We ran transition-state theory on rev-vdW-DF2//r2SCAN+rVV10 on the reaction O-Si(OEt)3* + H2O2 → O-Si(OEt)2(OOH)* + EtOH (co-reactant's ligand exchange; following O-H* + Si(OEt)4 → O-Si(OEt)3* + EtOH; the grafted Si is bonded to one O of the surface) on hydroxylated α-cristobalite SiO2(101) (single silanols, 4.9 OH/nm²) (1.63 nm² cell) (remark: r2SCAN+rVV10 missed its lab check on barriers; a lower path may exist) and found that its log10(r/s⁻¹) per free site from the gas at 1 Torr and 100 °C is -5.8, its log10(r/s⁻¹) per free site from the gas at 1 Torr and 200 °C is -4.3, its log10(r/s⁻¹) per free site from the gas at 1 Torr and 300 °C is -3.4, its log10(r/s⁻¹) per free site from the gas at 1 Torr and 400 °C is -2.7, its base-10 logarithm of the forward reaction rate constant (s⁻¹) from the adsorbed complex at 100 °C is -2.2 and its base-10 logarithm of the forward reaction rate constant (s⁻¹) from the adsorbed complex at 200 °C is 0.8.
When arsenic-substituted AlN in the wurtzite structure at an anion-site concentration of 4.17% (stress-free, Al48N46As2 cell, lowest unconstrained path found for polarization reversal in 48 formula units) is calculated with r2SCAN+rVV10 (remark: not checked against measurements), the polarization reversal barrier is 94.7 meV per formula unit.
We ran HSE06 on a nitrogen interstitial defect (N_{i}) in ferroelectric SBT (remark: a lower state may be missing; an unsure finite-size correction; the host's gap is unsure; this method missed its lab check) and found that its trap level Et − Ev (+5/+3) is 1.59 eV and its trap depth Ec − Et (+5/+3) is 2.17 eV.
When a single Fe adatom at an A step (with a square microfacet) of Pt(111) is calculated with transition-state theory on r2SCAN+rVV10 with PBEsol's prefactor (remark: this method missed its lab check on barriers; the slab's magnetism may be an artefact; the prefactor is assumed, and may be tenfold off), the rate constant k(25 °C) per path for descent of the step by the exchange mechanism is 5.3e+06 s⁻¹, the rate constant k(100 °C) per path for descent of the step by the exchange mechanism is 7.8e+07 s⁻¹, the rate constant k(250 °C) per path for descent of the step by the exchange mechanism is 1.7e+09 s⁻¹ and the rate constant k(400 °C) per path for descent of the step by the exchange mechanism is 9e+09 s⁻¹.
We ran r2SCAN+rVV10 on the RuAl(110)-supported Pt_2 cluster (bare support) (lowest form found, unreacted with the surface) (remark: this method missed its lab check; the program warned about an electronic state; the slab's magnetism may be an artefact) and found that its Eb/n relative to isolated adatoms (positive = attractive) is -0.02 eV, its E_detach (one atom to an isolated adatom) is -0.04 eV, its energy per atom relative to the bulk metal is 0.29 eV and its Eb/n relative to isolated gas-phase atoms (positive = bound) is 5.82 eV.
When gallium-site iron complexed with oxygen-site sulfur (Fe_{Ga}–S_{O}) in beta-gallia (charge 0, spin 5/2, on the O site with 3 Ga at a mean 1.91 Å and the Ga site with 6 O at a mean 2.00 Å, about C1 symmetry, nucleus: S with 2 Ga at 2.18 to 2.28 Å and 1 Fe at 2.31 Å, part of the defect, 2.31 Å from the atom with the most spin) is calculated with DD-PBE0 on HSE06 geometries, the ³³S nuclear quadrupole coupling constant is -8.01 MHz and the Voronoi atomic spin population ρ is 0.134 electrons.
When Zn on Ti's site in rutile TiO2 in P42/mnm (net spin 1 μB at charge -1 and 0 μB at charge -2) is calculated with HSE06 (remark: one charge is never the lowest (negative U); depends on the cell's size; the host also self-traps holes; such energies were too low in their lab check), the vertical absorption energy for exciting a valence band electron to the defect at charge -1 is 1.81 eV.
When germanium-site manganese (Mn_{Ge}) in rutile germanium oxide in P4_2/mnm (with the pure elements as reservoirs) is calculated with rev-vdW-DF2 with HSE06 band edges (remark: not checked against measurements), the E_form (EF at midgap) is -0.46 eV and the stable charge state q at midgap EF is 0.00 e.